Simulation summary

formula & symmetry & theory & theoretical band gap [eV] \\
\hline
MgRhPtSn & I$\bar{4}$m2, tetragonal & r2SCAN meta-GGA & 0.00 \\